Computed values

EuAgP4O12 [P21/c]
functional: DFT-HSE06
theoretical band gap: 2.28 eV

InKS$_{2}$ [No. 15]
functional: DFT-HSE06
theoretical band gap: 3.24 eV

KNa2PuBr6 [R3]
functional: DFT-HSE06
theoretical band gap: 3.53 eV

HgMgTe$_{2}$ [No. 122]
functional: GW (G0W0 from r2SCAN)
theoretical band gap: 1.92 eV

CrAl$_{2}$Li$_{3}$O$_{6}$ [No. 12]
functional: r2SCAN+U
theoretical band gap: 4.13 eV

AgZnF3 [Pm-3m]
functional: DFT-HSE06
theoretical band gap: 3.82 eV

C$_{14}$H$_{8}$Br$_{2}$F$_{2}$O$_{2}$ [No. 14]
functional: r2SCAN+rVV10
theoretical band gap: 3.97 eV

ZnCaGe$_{2}$N$_{4}$ [No. 82]
functional: DFT-r2SCAN
theoretical band gap: 2.15 eV